{"compound": "Ge₂N₂O", "space_group": "No. 44", "method": "DFT-LDA", "direction-averaged hole mass m_h (harmonic mean) [m₀]": 1.397}
{"compound": "ZnNi₅", "space_group": "No. 65", "system": "+3% uniaxial deformation along [100]", "method": "DFT (PBEsol)", "V/N [Å^3/atom]": 11}
{"compound": "Al₅PBi₂Sb₂", "space_group": "No. 119", "method": "MACE-MPA-0 (machine-learned potential)", "formation energy from the elements [eV/atom]": -0.1}
{"compound": "cubic NiP₂", "method": "r2SCAN meta-GGA", "formation energy from the elements [eV/atom]": -0.4, "experiment": "NiP2 (C2/c): formation enthalpy = -0.4467 eV/atom (298 K, relative to white phosphorus)"}
{"compound": "Si7C", "space_group": "Pmm2", "method": "PET-OMat-S (machine-learned potential)", "V/N [Å^3/atom]": 17}
{"compound": "NaAlAs", "space_group": "C2/m", "method": "DFT (PBEsol)", "formation energy from the elements [eV/atom]": -0.4}
{"compound": "BaZrPI", "space_group": "No. 160", "method": "r2SCAN meta-GGA", "formation energy from the elements [eV/atom]": -1.3}
{"compound": "Cd₃Be₂S₅", "space_group": "No. 44", "system": "cell parameters taken from Cd₃Be₂Se₅", "method": "r2SCAN meta-GGA", "B_0 [GPa]": 36}
{"compound": "Mn₂Ge", "space_group": "No. 194", "system": "-3% uniaxial deformation along [0001]", "method": "mBEEF", "calculated band gap E_g [eV]": 0.0}
{"compound": "KAgO₂", "space_group": "No. 47", "method": "HSE06 hybrid DFT", "V/N [Å^3/atom]": 16}
{"compound": "InAl₃Se₄", "space_group": "No. 186", "system": "cell parameters taken from InAl₃Te₄", "method": "r²SCAN+D3(BJ)", "median energy of optical transitions [eV]": 5.062}
{"compound": "Mn₂PtIn₃", "space_group": "No. 123", "method": "LAK", "electronic DOS in a window of about ±0.2 eV centered on the Fermi energy [states/eV per atom]": 0.511, "spin polarization near E_F [%]": -43.00, "largest local magnetic moment (spin contribution) [μ_B]": 3.834}
{"compound": "perovskite ScVO₃", "system": "-0.5% uniaxial deformation along [010]", "method": "HSE06 hybrid DFT", "longest O–neighbour distance in the first coordination sphere [Å]": 2.404}
{"compound": "PtRh4", "space_group": "I4/m", "method": "SevenNet-0 (machine-learned potential)", "Hill shear modulus [GPa]": 62.47, "polycrystalline Young's modulus (Hill) [GPa]": 173.0, "single-crystal elastic constant C11 [GPa]": 316.1, "single-crystal elastic constant C12 [GPa]": 206.6, "single-crystal elastic constant C13 [GPa]": 227.6, "single-crystal elastic constant C33 [GPa]": 296.9}
{"compound": "Al₄TeSeS₂", "space_group": "No. 1", "method": "r²SCAN+D3(BJ)", "V/N [Å^3/atom]": 25}
{"compound": "PdS₆Br₂", "space_group": "No. 2", "system": "+1% uniaxial deformation along [001], cell otherwise fixed", "method": "rev-vdW-DF2", "remark": "doubtful", "electron band mass [m₀]": 1.15}